Computed values

1. amorphous SiO2 with 4.1 OH/nm², reaction O-H* + RuCp2 → O-Ru(C5H5)* + CpH (RuCp2 = bis(cyclopentadienyl)ruthenium) at a full inhibitor layer of acetic acid (bound by AcOH + OH* → C2H3O2* + H2O; 3.4 per nm²), in-plane cell area 1.45 nm²: optB88-vdW//r2SCAN+rVV10 (remark: not checked against measurements; an unconfirmed saddle; one patch of a glass that a learned potential made; the slab has a lower form) ΔETS (vs. separated reactants) 2.29 eV, activation energy from the adsorbed state 3.15 eV, increase in TS energy caused by the inhibitor, relative to the uninhibited surface, each at its best site 2.04 eV
2. pristine Ru(0001), reaction Ti(NMe2)4 → C8H23N4Ti* + H* (by C-H scission; Ti(NMe2)4 = tetrakis(dimethylamido)titanium) at a full inhibitor layer of acetic acid (bound by AcOH → C2H3O2* + ½ H2; 7.6 per nm²), less one molecule per cell,, in-plane cell area 1.57 nm²: optB88-vdW//r2SCAN+rVV10 (remark: not checked against measurements) ΔETS (vs. separated reactants) 0.63 eV, activation energy from the adsorbed state 1.39 eV, increase in TS energy caused by the inhibitor, relative to the uninhibited surface, each at its best site 3.17 eV